First-principles data

* a bilayer of WSiGeN4 (N-Si-N-W-N-Ge-N from the bottom) midway between AbBcBbA BaAcAaB and AbBcBbA CbBaBbC stacking, sites lettered from the bottom, anions in capitals: r²SCAN+rVV10 (remark: not checked against measurements) relative stacking energy, referenced to AbBcBbA BaAcAaB 37.98 meV per unit cell, vertical distance between the nearest atomic planes of adjacent layers 3.018 Å, electrostatic potential difference (vacuum above minus vacuum below) -1013.1 mV
* bilayer of WSiGeN4 (N-Si-N-W-N-Ge-N from the bottom) on WSi2N4 in AbBcBbA AcCbCcA stacking, stacking listed bottom to top, anions in uppercase, layers strained to a common in-plane lattice constant: rev-vdW-DF2 (remark: not checked against measurements) relative stacking energy, referenced to AbBcBbA BaAcAaB 79.74 meV per unit cell, vertical distance between the nearest atomic planes of adjacent layers 3.477 Å, electrostatic potential difference (vacuum above minus vacuum below) -545.1 mV